[MACE-MPA-0+D3(BJ) (machine-learned potential)] orthorhombic BaSeS (Cmcm, #63), neutral Se vacancy, 30 atoms per supercell, pure elements as reference: defect formation energy = 0.18 eV
[r2SCAN+SOC] tetragonal intermetallic MgAu5Cu4 (P4/mmm, #123), neutral Cu antisite on the Mg site, 40 atoms per supercell, pure elements as reference (remark: doubtful: it includes the strain energy of another functional's geometry): defect formation energy = 1.19 eV
[r²SCAN] Hg2Zn4SeTe5 (P3m1), neutral Te vacancy (site 1 of 5), 36-atom cell, from the pure elements: defect formation energy = 3.13 eV
[TM] Ag2Te2Se (P-1), neutral Te vacancy (3-fold site), 30-atom cell, from the pure elements (remark: doubtful: it includes the strain energy of another functional's geometry): defect formation energy = 0.87 eV
[r²SCAN] orthorhombic GaBAs2 (Fmm2, #42), neutral Ga antisite on the B site (site 1 of 2), 32 atoms per supercell, pure elements as reference: defect formation energy = -0.63 eV
[GAM] tetragonal intermetallic Pt5Pd (P4/mmm, #123), neutral B in an interstitial position, 24-site supercell, μ_Pt at the Pt-rich limit (remark: doubtful: it includes the strain energy of another functional's geometry): defect formation energy = -0.31 eV
[GGA-PBEsol] monoclinic lithium aluminum gallium oxide Li3AlGa2O6 (Cm, #8), neutral O vacancy (site 3 of 4), 36 atoms per supercell, pure elements as reference: defect formation energy = 5.07 eV
[r2SCAN+rVV10] tetragonal intermetallic Ti2TaNi2Al5 (P4/mbm, #127), neutral Al antisite on the Ti site, 40 atoms per supercell, pure elements as reference: defect formation energy = 0.62 eV
[N12] monoclinic Cd5ZnS5Se (Cm, #8), neutral Se antisite on the S site (site 4 of 5), 36 atoms per supercell, pure elements as reference (remark: doubtful: it includes the strain energy of another functional's geometry): defect formation energy = 0.01 eV
[r²SCAN] monoclinic magnesium zirconium niobium oxide MgZrNb2O8 (C2, #5), neutral Mg antisite on the Nb site (site 1 of 2), 24 atoms per supercell, pure elements as reference: defect formation energy = 8.07 eV
[rVV10] rhombohedral titanium telluride TiTe2 (R-3m, #166), neutral Te antisite on the Ti site, 36-site supercell, μ_Ti at the Ti-rich limit (remark: doubtful: it relaxed to a cell whose proportions differ from the given one's by over 8%): defect formation energy = 3.93 eV
[r²SCAN] trigonal Nb4VC2N3 (P3m1, #156), neutral Nb vacancy (site 4 of 4), 40 atoms per supercell, pure elements as reference: defect formation energy = 3.85 eV
[r²SCAN] tetragonal yttrium palladium germanide Y2PdGe2 (P4/mbm, #127), neutral Pd antisite on the Y site, 30 atoms per supercell, pure elements as reference: defect formation energy = 1.96 eV
[DFT-LDA] tetragonal intermetallic MgY2Ni (P4/mmm, #123), neutral native Mg interstitial, 32 atoms per supercell, pure elements as reference (remark: doubtful: it includes the strain energy of another functional's geometry): defect formation energy = 0.10 eV
[SevenNet-0 (machine-learned potential)] PtSSe (P3m1), neutral Se-on-Pt antisite (next to 6 S), 36-atom cell, from the pure elements (remark: doubtful: it includes the strain energy of another functional's geometry): defect formation energy = 2.09 eV
[r²SCAN] triclinic Sn2Si5CGe6 (P1, #1), neutral C antisite on the Ge site (site 5 of 6), 28 atoms per supercell, pure elements as reference: defect formation energy = 1.93 eV